Simulation summary

RuVF$_{6}$ (P-1)
functional: r2SCAN+U
remark: the magnetic order is undecided
magnetic moment: 0.12 μB per atom

Pt$_{9}$B (P-31m)
functional: DFT-PBE
magnetic moment: 0.00 μB per atom

KAuS$_{2}$ (C2/c)
functional: HSEsol
magnetic moment: 0.00 μB per atom

RbCoCl$_{3}$ (Pm-3m)
functional: r2SCAN+rVV10
magnetic moment: 0.00 μB per atom

LiC2 (P6/mmm)
functional: DFT-PBE
magnetic moment: 0.00 μB per atom

CrGe$_{2}$O$_{6}$ (Amm2)
functional: r2SCAN+U
remark: the magnetic order is undecided
magnetic moment: 0.22 μB per atom

OsRhAl$_{2}$ (I4/mmm)
functional: DFT (r2SCAN)
magnetic moment: 0.00 μB per atom

TbPtGe (Imm2)
functional: DFT-PBE
remark: 4f moments left out
magnetic moment: 0.00 μB per atom

Ta3WC3 (R3m)
functional: DFT (r2SCAN)
magnetic moment: 0.00 μB per atom

Ca$_{2}$MnCuSi$_{2}$ (Pccm)
functional: DFT (r2SCAN)
magnetic moment: 0.00 μB per atom

Cs$_{2}$InAsBr$_{6}$ (Fm-3m)
functional: r2SCAN+rVV10
magnetic moment: 0.00 μB per atom

LiFeAs (P6$_{3}$mc)
functional: DFT (r2SCAN)
magnetic moment: 0.00 μB per atom

Mn$_{2}$CoAs$_{2}$ (Ibam)
functional: DFT (r2SCAN)
magnetic moment: 1.41 μB per atom

Ca$_{2}$EuSbN (P4/mmm)
functional: DFT (r2SCAN)
magnetic moment: 1.39 μB per atom

YCoC$_{2}$ (Cc)
functional: DFT-PBE
magnetic moment: 0.00 μB per atom

BaZn$_{3}$V$_{2}$O$_{8}$(OH)$_{2}$ (R-3m)
functional: DFT (r2SCAN)
magnetic moment: 0.00 μB per atom